Crystal, Space group, Case, Theory, Remark, Result
"*HCHO → *HCO + *H on CH2CHCHCH2*-precovered Ru(0001), 2.0 CH2CHCHCH2* nm⁻²", -, 1.02 nm² cell, r2SCAN+rVV10//rev-vdW-DF2, the same calculation in rev-vdW-DF2 missed its lab check on clean surfaces' barriers; any barrier to entering the layer is left out, energy of the transition state relative to the gas-phase reactant -1.56 eV
baddeleyite-type hafnium dioxide, -, "Cu_i-Si_Hf associate, charge -1", r2SCAN, "such values missed their lab check, which had only other elements", initial-state Hf 4f binding-energy shift from the perfect crystal (one atom 3.1 Å from the defect's centre) -0.31 eV; initial-state Hf 4f binding-energy shift from the perfect crystal (one atom 3.2 Å from the defect's centre) -0.33 eV; initial-state Hf 4f binding-energy shift from the perfect crystal (one atom 3.3 Å from the defect's centre) -0.24 eV; initial-state Hf 4f binding-energy shift from the perfect crystal (one atom 3.4 Å from the defect's centre) -0.35 eV; initial-state Hf 4f binding-energy shift from the perfect crystal (one atom 3.8 Å from the defect's centre) -0.01 eV; initial-state Hf 4f binding-energy shift from the perfect crystal (mean over 2 atoms 4.1 Å from the defect's centre) -0.41 eV
sphalerite (zinc(II) sulfide), -, "Mg_i center, in the lowest form on its migration path", HSE06, a rival form or path lies close; not checked against measurements, "isotropic principal value of the elastic dipole (positive if it expands the crystal) (charge +2, Fermi level at the valence band top) 12.3 eV"
(101) α-cristobalite SiO2 bearing 4.9 CH3 groups bonded to Si per nm², -, "etch step (*O)3Si(CH3) + HF(g) + HF(g) → (*O)3SiF + CH4(g) + HF(g) (HF replacing CH3, with a second HF as the proton's relay), 1.63 nm² cell", HSE06-D3(BJ)//r2SCAN+rVV10, -, "computed gap of the thin slab with its surface states (before the step) 7.36 eV; highest occupied level of the slab (before the step, relative to vacuum) -8.14 eV; lowest unoccupied level of the slab (before the step, relative to vacuum) -0.78 eV; computed gap of the thin slab with its surface states (at the transition state) 7.46 eV; computed gap of the thin slab with its surface states (after the step, with any gaseous product gone) 7.51 eV; highest occupied level of the slab (after the step, with any gaseous product gone, relative to vacuum) -8.33 eV"
"wz-GaN:Mg,Zr with 16.7% Mg and 16.7% Zr as percentages of all cation sites", -, "(0001) film at -2% biaxial strain, one quasi-random Ga32Mg8Zr8N48 cell, uniform polarization reversal through the layered hexagonal structure", r2SCAN+rVV10, not checked against measurements, "switching barrier 447.4 meV per formula unit; energy of the reversed state relative to the start, with the dopants left in place -1.2 meV per formula unit; spontaneous polarization (half the charge switched along c) 128.9 μC/cm²"
"O interstitial defect in amorphous InGaZnO4, cooling rate = 3 K/ps", -, "at a site where it rests at charge 0 as a peroxide ion, with O bonded to Ga at 2.01 Å, In at 2.19 Å, In at 2.30 Å, and O bonded to Zn at 1.96 Å, In at 2.42 Å", r2SCAN, "a learned potential made the glass; not checked against measurements, and a related check on crystals missed; one site in one model", transition level above valence band (0/-2) 0.76 eV
oxidative attack of peracetic acid on the Ge–Si bond of Ge(OH)F2–SiH3 (a cluster mimicking SiGe) in aqueous medium, -, "3 further explicit waters, etchant at 1 mol/L, an alternative to the lowest path found, multistep oxidation", r2SCAN-D4/SMD//B3LYP-D4, "this method missed its lab check; rough, as a constrained structure stands in for a saddle; ωB97M-V's barriers for Ge and SiGe are far above those from measured etch rates", Gibbs energy barrier at 25 °C (largest rise from the reactants or any minimum reached first) 38.6 kJ/mol
"CO2(ads) → CO(ads) + O(ads) on HfSi(210) (Si termination, b < c < a setting)", -, -, r2SCAN+rVV10//rev-vdW-DF2, the same calculation in rev-vdW-DF2 missed its lab check, activation barrier from the adsorbed reactant 1.09 eV; energy of the transition state relative to the gas-phase reactant -0.42 eV
a-Ga-Zn-O (cation ratio Ga:Zn = 5:1), -, "O atom (bonded to 3 Ga at 1.83 to 2.05 Å), defect-free, quenched sample 6", r2SCAN with semicore states, such values missed their lab check; a learned potential made the glass, quadrupole coupling C_Q of ¹⁷O 5.83 MHz
a-In-Ga-O (cation ratio In:Ga = 3:1), -, "In atom (bonded to 6 O at 2.06 to 2.36 Å), defect-free, quenched sample 8", LAK on r2SCAN geometries, "such values missed their lab check, which had only other elements; a learned potential made the glass", quadrupole coupling C_Q of ¹¹⁵In -205 MHz
MgO, Fm-3m, "Rh on Mg's site, charge -1, spin 1, about Oh symmetry, nucleus: Mg with 6 O at 1.97 to 2.12 Å, 4.25 Å from the atom with the most spin, mean of 6 alike", DD-PBE0 on HSE06 geometries, the isotropic part lacks core polarization, isotropic ²⁵Mg hyperfine coupling a -1.90 MHz; axial ²⁵Mg hyperfine coupling b (A∥ = a + 2b) -0.19 MHz
"SiH2SiH2* → 2 SiH2* on Cl-precovered, Si-terminated Mo3Si(110) (4.4 Cl nm⁻²)", -, 1.35 nm² cell, RPBE//rev-vdW-DF2, "the barrier may be too high, as the path starts above the reactants' lowest state; no saddle was found on the path", "energy of the proposed path's top above the adsorbed reactant 0.59 eV; energy of the proposed path's top above the separately adsorbed products 0.87 eV; energy of the proposed path's top less that on the clean surface, both relative to the gas -0.32 eV"
CH3OH adsorbed on Rh(111) already carrying 9.9 F adatoms per square nanometre, -, 1.01 nm² cell, rev-vdW-DF2, -, shortest bond from adsorbate O to surface Rh 2.09 Å; longest C-H bond length within the adsorbate 1.10 Å; C-O bond length within the adsorbate 1.45 Å; O-H bond length within the adsorbate 1.01 Å
gas-phase dissociative ionization e⁻ + LaCp2(SiH3) → LaCp2⁺ + SiH3 + 2 e⁻, -, -, r2SCAN-D4//ωB97X-D3(BJ), not checked against measurements, thermochemical threshold energy at 0 K 7.09 eV
germanium (Ge), #227, "Zn dopant at an Ge lattice site, 1/2⟨110⟩{001} Lomer edge dislocation,, Burgers vector 1/2⟨110⟩, line along ⟨110⟩, glide plane (001), core structure: 5/7 ring, one defect per 16.1 Å of line", dielectric-dependent r2SCAN hybrid on r2SCAN geometries, the same calculation in r2SCAN missed its lab check in Si; an electronic state is unsure; the crystal between the cell's cores is strongly sheared, "binding energy to the dislocation (positive if they attract, charge -2) 1.01 eV"
short-circuited capacitor of tetragonal P4mm PbZr0.5Ti0.5O3(001) with Rh-terminated RhAl(001) electrodes, -, "16 cation planes thick, ending in (Zr,Ti)O2 below and PbO above, ordered alloy, CsCl-type RhAl strained to fit the film, abrupt single-domain model, polarized away from the top interface, at the interface that the polarization points toward", r2SCAN+rVV10, not checked against measurements; the electrode is strained by up to 5.2%, distance from the film's outermost cations to the electrode's first plane 1.90 Å; buckling of the electrode's first plane 0.01 Å; Bader charge of the nearer half of the electrode -1.03 e/nm²; mean Bader charge of the film's outermost O -1.23 e; greatest height of the film's O beyond its outermost cations -0.30 Å
wurtzite AlN, P63mc, "Y on Al's site next to a vacancy of N, charge -2, spin 1/2, about Cs symmetry, nucleus: Al with 3 N at 1.93 to 1.98 Å, 2.8 Å from the atom with the most spin", r2SCAN on HSE06 geometries, -, quadrupole coupling eQVzz/h of ²⁷Al -9.97 MHz; net spin on the atom (in its Voronoi cell) 0.071 electrons
excess Sr atom in non-crystalline La2O3, -, "charge +2, Fermi level at mid-gap, mean over cells' lowest sites", r2SCAN+rVV10 on r2SCAN geometries, not checked against measurements; a learned potential made the glass; the glass settled further in some cells, solution energy (against bulk Sr) -5.08 eV; solution energy (against a free Sr atom) -7.06 eV
c-elemental silicon, -, "Se_Si-Se_Si associate, charge +1, spin 1/2, about D3d symmetry, nucleus: Si with 4 Si at 2.35 to 2.36 Å, 4.45 Å from the atom with the most spin, mean of 6 alike", DD-PBE0 on HSE06 geometries, probably depends on the cell's size; sensitive to the k-mesh, net spin on the atom (in its Voronoi cell) 0.002 electrons
4H-SiC, P63mc, "Al on Si's site next to interstitial O, 4H polytype, charge +1, Cs symmetry, local vibrational mode: the 2nd highest of 4, mostly of atoms other than the defect's O and Al", HSE06 at r2SCAN's lattice, may lie within the host's longitudinal optical band, harmonic wavenumber 983 cm-1
rutile germanium oxide, #136, "Si_Ge-Ga_Ge associate, charge -1, atom: O with 1 Si at 1.75 Å, 1 Ge at 1.87 Å and 1 Ga at 1.95 Å, 1.8 Å from the defect", r2SCAN ΔSCF, such values missed their lab check, core-level O 1s binding-energy shift (relative to the perfect crystal) -0.70 eV; initial-state part of the O 1s shift (relative to the perfect crystal) -0.95 eV; final-state (screening) part of the O 1s shift (relative to the perfect crystal) 0.25 eV
a-In-Ga-O (cation ratio In:Ga = 1:5), -, "O atom (neighbours Ga at 1.86 Å (which has 4 O), Ga at 1.92 Å (3 O), Ga at 1.98 Å (5 O); 2.4 Å from the defect) at an O vacancy (charge 0; the missing O was bonded to 1 In and 2 Ga; nearest metals In at 1.4 Å, Ga at 1.5 Å, Ga at 2.5 Å, In at 3.4 Å and Ga at 3.6 Å)", r2SCAN, not checked against measurements; a learned potential made the glass; with the core hole its sign may differ, initial-state O 1s binding-energy shift (relative to its element's mean in the defect-free film) 0.29 eV; initial-state O 1s binding-energy shift (relative to the same atom without the defect) 0.34 eV
amorphous Zn2SiO4, -, "reaction Si-O + H2 → Si-H + H-O of one molecule with one Si-O bond, at one 1.62 Å bond picked for a low transition state, with the attacked Si bonded to 4 O, and the leaving O to 1 Si and 2 Zn at angles of 120° and 141° to the bond", r2SCAN+rVV10, this method missed its lab check on reaction energies; a learned potential made the glass; other bonds change too; the search is unsure in glasses with a metal; reducing the cations instead may be far more favourable; the attacked bond doesn't fully break, "free energy of reaction (each gas at 1 bar, 25 °C) 1.45 eV; free energy of reaction (each gas at 1 bar, 400 °C) 1.94 eV; free energy of reaction (each gas at 1 bar, 900 °C) 2.61 eV"
a-In-Zn-O (cation ratio In:Zn = 1:2), -, "O atom (neighbours Zn at 1.97 Å (which has 4 O), In at 2.10 Å (6 O), In at 2.14 Å (5 O), In at 2.40 Å (6 O)), defect-free, quenched sample 1, 1 eV broadening, energy scale calibrated to ZnO's measured peak", LAK with a full core hole on r2SCAN geometries, such values missed their lab check; a learned potential made the glass, onset of the O K-edge absorption (where the cross-section reaches 0.25 Mb) 531.73 eV; centroid of the O K-edge absorption (over 528 to 548 eV) 538.45 eV; peak energy of the O K-edge absorption (1st of 3 peaks) 533.4 eV; peak energy of the O K-edge absorption (2nd of 3 peaks) 537.2 eV; peak energy of the O K-edge absorption (3rd of 3 peaks) 544.0 eV